Computed values

Within DFT (LDA), ordered W0.5Mo0.5Se2 (space group P-6m2) is found to have an electron band mass of 0.47 m_e.